{"compound": "LaO4W", "space_group": "P2/c", "method": "r2SCAN+U", "bulk elastic modulus [GPa]": 151}
{"compound": "AlZn4", "space_group": "R-3m", "system": "(01-18) facet", "method": "DFT-r2SCAN", "work function [eV]": 4.17}
{"compound": "Fe3B4", "space_group": "Immm", "method": "DFT-r2SCAN", "ρ [g/cm³]": 6.47, "energy above the lowest-energy combination of other phases [meV/atom]": 71, "E_coh [eV/atom]": 5.68, "density of states at the Fermi level [per eV per atom]": 0.26}
{"compound": "Ba3O12SrW2Zn2", "space_group": "R3m", "method": "r2SCAN+rVV10", "ρ [g/cm³]": 7.57, "energy above the lowest-energy combination of other phases [meV/atom]": 6, "E_coh [eV/atom]": 5.92}
{"compound": "Nb2Se3", "space_group": "P21/m", "method": "DFT-r2SCAN", "enthalpy of formation [eV/atom]": -1.00}
{"compound": "Mg31O32Ti", "space_group": "Pm-3m", "method": "r2SCAN0", "remark": "the magnetic order is undecided", "magnetic moment [μ_B/atom]": 0.03}
{"compound": "MnP-type TeZr", "method": "r2SCAN+rVV10", "elongation of the equilibrium crystal habit": 1.08, "equilibrium morphology flatness": 1.012, "Wulff area ratio A_{hkl}/A_total for the dominant form [%]": 46, "area-averaged γ of the equilibrium crystal shape (ECS) [J m⁻²]": 1.02, "energy of formation of a 5 nm nanocrystal [eV/atom]": -0.837, "Wulff shape sphericity Ψ": 0.92}
{"compound": "CoSbSe", "space_group": "P2/m", "method": "DFT-r2SCAN", "magnetic moment [μ_B/atom]": 0.07}
{"compound": "Nb2Ta3", "space_group": "I4/mmm", "method": "RPBE", "ΔE_H (RPBE) [eV]": -0.86}
{"compound": "MgSb2Te4", "space_group": "R-3m", "system": "(0001) facet", "method": "band alignment in G0W0 (on r2SCAN's bands)", "ionisation potential of the most stable crystal face from one-shot GW [eV]": 5.18, "G0W0 electron affinity [eV]": 4.32}
{"compound": "forsterite (Mg2SiO4)", "space_group": "Pnma", "system": "Tl on Mg's site", "method": "the study of a defect (r2SCAN, along one configuration coordinate)", "FWHM of the defect emission band at 300 K [eV]": 0.77, "Huang–Rhys parameter S of the defect center": 17.7}
{"compound": "PrSbO4", "space_group": "P21/c", "method": "DFT-r2SCAN", "average volume per atom [A^3/atom]": 13.5}
{"compound": "Mo3Nb", "space_group": "Fm-3m", "method": "DFT-r2SCAN", "ρ [g/cm³]": 9.80, "energy above the lowest-energy combination of other phases [meV/atom]": -1, "E_coh [eV/atom]": 5.92, "density of states at the Fermi level [per eV per atom]": 0.53}
{"compound": "AsBiCd", "space_group": "P3m1", "method": "r2SCAN+rVV10", "calculated bandgap [eV]": 0.00}
{"compound": "GeHf2", "space_group": "I4/mcm", "method": "DFT-PBEsol", "average volume per atom [A^3/atom]": 18.8}
{"compound": "S4SiZn2", "space_group": "I-42m", "method": "DFT-HSE06", "enthalpy of formation [eV/atom]": -0.86}
{"compound": "AlB2-type B2Lu", "system": "(11-22) facet", "method": "DFT-r2SCAN", "surface energy [J m⁻²]": 2.45}
{"compound": "Ge4La3Rh4", "space_group": "Immm", "system": "(114) facet", "method": "DFT-r2SCAN", "surface energy [J m⁻²]": 1.17}
{"compound": "AuRh2Zr", "space_group": "P4/mmm", "system": "(111) facet", "method": "DFT-r2SCAN", "surface energy [J m⁻²]": 1.98}
{"compound": "HfTi3N", "space_group": "C2/m", "system": "(401) surface", "method": "DFT-r2SCAN", "work function [eV]": 3.96}
{"compound": "Ag2SiP2", "space_group": "I-42d", "system": "(101) surface", "method": "DFT-r2SCAN", "remark": "perhaps lowered by a distortion", "surface energy [J m⁻²]": 0.04}
{"compound": "LiNSr", "space_group": "P42/mmc", "method": "r2SCAN+rVV10", "average volume per atom [A^3/atom]": 17.9}
{"compound": "Be2Te3Zn", "space_group": "Cc", "method": "DFT-HSE06", "calculated minimum direct band gap [eV]": 3.11, "calculated band-gap energy (incl. SOC) [eV]": 2.43}
{"compound": "CaHg2Te3", "space_group": "Cc", "system": "(010) facet", "method": "the study of adsorption in HSE06 (starting from r2SCAN+rVV10's structures)", "S adsorption energy (HSE06) [eV]": 0.19}
{"compound": "FNbO2", "space_group": "Cc", "system": "point defect V_O×", "method": "DFT-r2SCAN", "total magnetic moment change ΔM upon vacancy formation [Bohr magnetons]": 0.00}
{"compound": "SmZn", "space_group": "Pm-3m", "system": "(110) surface", "method": "DFT-r2SCAN", "surface energy [J m⁻²]": 1.01}
{"compound": "K2PtAs2Se6", "space_group": "P-3", "method": "r2SCAN+rVV10", "shear modulus of elasticity [GPa]": 16, "elastic modulus [GPa]": 41}
{"compound": "monoclinic AgO", "method": "the study of doping limits (r2SCAN, against HSE06's band edges)", "p-type dopability limit above the valence band edge [eV]": -0.21}
{"compound": "orthorhombic perovskite GaLaO3", "system": "point defect Cu_i", "method": "the study of a defect (r2SCAN, against HSE06's band edges)", "defect formation energy (DFE) with E_F at the center of the band gap, under defect-favoring growth conditions [eV]": 4.35, "formation energy of the interstitial with the Fermi level at midgap, referenced to the pure element [eV]": 4.35}
{"compound": "C16MoO48Ti7", "space_group": "P-1", "method": "DFT-r2SCAN", "calculated bandgap [eV]": 0.67}
{"compound": "In3AlO6", "space_group": "R-3", "system": "interstitial S", "method": "r2SCAN, against HSE06's band edges", "donor ionization energy ΔE_D from the conduction band edge [eV]": 1.34, "depth of the deepest CTL from the closest band edge [eV]": 1.61}
{"compound": "CaO4Y", "space_group": "Cm", "system": "(010) facet", "method": "HSE06, as a correction to r2SCAN+rVV10", "IP (HSE06) [eV]": 6.06, "depth of the HSE06 conduction band edge below the vacuum level at the most stable surface [eV]": 4.01}